DFT results

GGA-PBEsol predicts that ferric sulfide(0001) surface (R-3c) (6.9 Å thin film) (remark: doubtful) has a density of states within about 0.2 eV of the Fermi energy of 1.247 states/eV per atom.
r²SCAN+SOC predicts that the neutral point defect V_Zn in Zn4RbAs3 (P4/mmm) (32-site supercell, all Δμ = 0 relative to the elemental phases) (remark: doubtful: it includes the strain energy of another functional's geometry) has a formation energy of 1.09 eV.
GGA-PBE predicts that lanthanum tantalate(010) surface (Cmc21) (22.5 Å thin film) has a calculated band-gap energy of 3.31 eV.
GGA-PBEsol gives Sc3InN4 (Pmm2) ((001) biaxial strain ε = +2% (a {10-10} plane of the underlying hexagonal structure)) a calculated maximum gap around the Fermi energy of 1.269 eV and a calculated occupied-unoccupied gap of 1.269 eV.
AM05 predicts that NbTaHfTiO8 (P-1) has a max. atomic spin moment ms of 0.298 μ_B.
MACE-MPA-0 (machine-learned potential) predicts that the neutral point defect H_i in Ga2InSbAs2 (P3m1) (24-site supercell, all Δμ = 0 relative to the elemental phases) has a formation energy of 0.90 eV.
GGA-PBEsol predicts that orthorhombic barium chloride(010) surface (Pnma) (7.0 Å thin film) has an average nearest-neighbour interatomic distance of 2.990 Å, a slab thickness between the outermost nuclei of 6.313 Å and a shortest interatomic distance d_min of 2.943 Å.
GGA-PBE gives the (110) surface of Ru2Pt2NiAl5 (P4mm) (4.4 Å film) a density of states within about 0.2 eV of the Fermi energy of 0.806 states/eV per atom.
LDA predicts that Al2GaIn2As5(11-20) surface (R3m) (8.3 Å thin film) has a valence band maximum below the vacuum level of 5.25 eV.
GGA-PBE predicts that NiIrGe2(100) surface (Pmn21) (7.3 Å thin film) has an average nearest-neighbour interatomic distance of 2.399 Å, a slab thickness between the outermost nuclei of 5.595 Å and a shortest interatomic distance d_min of 2.355 Å.
GGA-PBEsol predicts that Ta2CS(11-20) surface (R-3m) (8.1 Å thin film) has a density of states within about 0.2 eV of the Fermi energy of 0.486 states/eV per atom.
r²SCAN gives Au3Pd(100) surface (I4/mmm) (4.1 Å thin film) a density of states within about 0.2 eV of the Fermi energy of 0.441 states/eV per atom.